Simulation summary

crystal & symmetry & method & result \\
\hline
GaNbRh & P$\bar{6}$m2 & r2SCAN & unscreened plasma energy of the conduction electrons 5.63 eV; lowest bare plasma energy over all polarisations 4.66 eV; lowest bulk plasmon energy 13.65 eV; solar absorptivity of the opaque material 42 %; visible transmittance T$_{vis}$ at a film thickness of 10 nm 13 %; hyperbolic spectral bandwidth Δ(ħω) 0.04 eV \\
Ba$_{3}$S$_{5}$Zr & I4/mcm & r²SCAN+rVV10 & effective mass of electrons 1.30 m_e \\
AgInO$_{8}$Se$_{2}$ & C2/m & HSE06 & calculated smallest valence-to-conduction band separation at the same k-point 3.01 eV; calculated band gap including spin-orbit coupling 2.76 eV \\
TiNb4Mo & P-3m1 & r2SCAN & Mo quadrupolar coupling constant C$_{Q}$ (absolute value) 0.831 MHz; highest ν$_{NQR}$(Mo) 0.249 MHz \\
Cu$_{8}$S$_{5}$Se & F$\bar{4}$3m & r2SCAN & enthalpy of formation -0.20 eV atom⁻¹ \\
C$_{8}$H$_{8}$O$_{4}$W & Aea2 & r²SCAN+rVV10 & ΔE$_{hull}$ 374 meV atom⁻¹; cohesive energy E$_{c}$ 5.08 eV atom⁻¹; volumetric mass density 2.50 g cm⁻³; DFT+SOC formation energy -0.312 eV atom⁻¹ \\
AsInNi$_{3}$ & Pbcm & r2SCAN & hyperbolic spectral bandwidth Δ(ħω) 0.00 eV; ⟨ε$_{2}$^inter⟩ (800–2500 nm) 41 \\
C20H20N10NiO2S4 & P-1 & r²SCAN+rVV10 & per-atom electron population of the occupied Ni(3d) states 8.7; occupied Ni 3d band centre relative to the VBM -1.16 eV; per-atom electron population of the occupied C(2p) states 2.4; occupied C 2p band centre relative to the VBM -5.88 eV; per-atom electron population of the occupied O(2p) states 4.6; occupied O 2p band centre relative to the VBM -4.69 eV \\
Al$_{2}$Ba$_{2}$O$_{5}$ & Imma & r2SCAN & electron effective mass m$_{e}$* along the b direction 0.42 m_e; electron effective mass along the c axis 0.52 m_e; electron effective mass along [100] 0.59 m_e \\
U2SnN2 & I4/mmm & r2SCAN & ⟨ε$_{2}$^inter⟩ (800–2500 nm) 15 \\
Fe$_{2}$GeO$_{9}$Sr$_{3}$ & P$\bar{3}$m1 & r²SCAN+U & DOS at the Fermi level 0.18 per eV per atom \\
C$_{3}$Cr$_{6}$N & C2/m & r2SCAN & ρ × λ (worst axis) 30.1 ×10⁻¹⁶ Ω m² \\